Calculated properties

* thermal ALD of MoSi2 on Si-terminated hexagonal MoSi2(10-11) from MoCl4, then SiH3CH3, doses: 10 Pa for 2 s then 100 Pa for 10 s, with 5 s purges: a mean-field microkinetic model on rev-vdW-DF2 (worse than guessing on published processes) (remark: this model missed its lab check; some by-products' volatility is assumed; saturation is unsure, as dense layers rebuild the surface; self-limited growth, off the film's composition, with solid C favoured; the amount may depend on the film's assumed reach) net Mo gain per ALD cycle at a substrate temperature of 300 °C 3.0 atoms/nm², net Si gain per ALD cycle at a substrate temperature of 300 °C 1.8 atoms/nm², net Mo gain per ALD cycle at a substrate temperature of 400 °C 5.9 atoms/nm², net Si gain per ALD cycle at a substrate temperature of 400 °C 1.4 atoms/nm²